DFT results

Pt2Ag5 [C2/m] was studied in MACE-MPA-0 (machine-learned potential), where its bulk modulus equals 112 GPa.
Within HSE, a neutral Zn antisite on the Zr site in Hf3Zr3ZnBi2 [P31m] (27-atom cell, from the pure elements) (remark: doubtful: it includes the strain energy of another functional's geometry) is found to have a formation energy of 2.0 eV.